First-principles data

Calculations on the tin–sulfur complex (Sn_{Ga}–S_{O}) in beta-Ga2O3 (C2/m) with HSE06 hybrid DFT (remark: S_O–Sn_Ga(+5) may not be converged) yield a metastable E(+5/+4) - E_VBM of 1.55 eV and a metastable E_CBM - E(+5/+4) of 2.64 eV.

With HSE06 hybrid DFT, we obtain for the (010) surface of ZnGeAsP (Cc) (ending in ZnGeAsP over ZnGeAsP, from the bulk band edges) an ionization energy of 5.4 eV.

With HSE06 hybrid DFT, we obtain for the (001) surface of MgCuAs (P4/nmm) (ending in Mg over As, from the bulk band edges) an electron affinity χ of 3.1 eV.

With r2SCAN+rVV10 with HSE06 band edges, we obtain for P on S's site in Sb2S3 (C2/m) (site 4i at 0.29 0 0.37, in the growth that favours it most) (remark: further charges may be stable) a ΔEf(q = +1) with the Fermi energy at the VBM of 1.05 eV and a ΔEf(q = -1) with the Fermi energy at the VBM of 1.88 eV.

Calculations on the Mg2Rh5GeB2 (100) surface (P4/mbm) (B termination above Rh) with r2SCAN meta-GGA yield a work function of 5.1 eV.

With HSE06 hybrid DFT, we obtain for the LuMoO4Br (01-1) surface (P-1) (O termination above Br and Lu, from the bulk band edges) an electron affinity χ of 5.3 eV.

With r2SCAN+rVV10, we obtain for the (33-1) surface of MgZn2Te3 (Cc) (ending in MgZn2Te3 over MgZn2Te3, from the bulk band edges) an ionization energy of 5.6 eV.

With HSE06 hybrid DFT, we obtain for Ti migration by the vacancy mechanism in TiO2 (anatase, charge -4) (remark: not checked against measurements) a hopping barrier ΔEm for the shortest site-to-site jump (3.05 Å) of 2.00 eV.